First-principles data

tetragonal (P4mm) BaTiO3(001) sandwiched between short-circuited Pt(001) electrodes, 17 cation planes thick, ending in BaO, fcc Pt strained to fit the film, abrupt single-domain model, at the interface that the polarization points away from
functional: r2SCAN+rVV10
remark: not checked against measurements
areal density of contacts between oxygen in the film and platinum in the electrode: 6.4 per nm²
minimum distance between O in the film and Pt in the electrode: 2.09 angstrom
average contact length d_avg from oxygen in the film to platinum in the electrode: 2.09 angstrom
areal density of contacts between barium in the film and platinum in the electrode: 31.8 per nm²
minimum distance between Ba in the film and Pt in the electrode: 2.89 angstrom
average contact length d_avg from barium in the film to platinum in the electrode: 3.56 angstrom

non-crystalline In-Ga oxide of metal composition In:Ga = 1:2, O atom (bonded to 2 In and 1 Ga at 1.82 to 2.11 Å), undefected host, quenched structure no. 1
functional: LAK on r2SCAN geometries
remark: such values missed their lab check; a learned potential made the glass
oxygen-17 quadrupolar coupling C_Q: 4.61 MHz

reaction of HF with Si(OH)3–OSiH3 (model compound for SiO2) that cleaves the Si–O linkage in aqueous solution, microsolvated by 2 extra waters, 1 mol/L etchant, associative route
functional: DLPNO-CCSD(T)/CBS//B3LYP-D4 plus ωB97M-V/SMD solvation
remark: this method missed its lab check; the change with temperature is unreliable
per-bond log10 TST rate (rate in s⁻¹) for 1 M etchant at T = 80 °C: 0.5

Pca2₁ ZrO2 with 9.38% Pb on cation sites, compensated by vacancies on 4.69% of O sites, stress-free boundary conditions, one quasirandom Zr29Pb3O61 simulation cell, whole-cell polarization switching that swaps polar and spacer layers
functional: r2SCAN+rVV10
remark: not checked against measurements
ferroelectric switching energy barrier: 49.5 meV per formula unit
energy of the polarization-reversed state with respect to the starting state, for a fixed dopant arrangement: 49.1 meV per formula unit
P_sp (half the switching charge along c): 39.3 μC cm⁻²